Within HSE, NaAlO2 (space group P63/mmc) (on the lattice of AgAlO2) is found to have a computed smallest direct gap of 3.208 eV and a hole mass (harmonic mean over directions) of 1.121 m_e.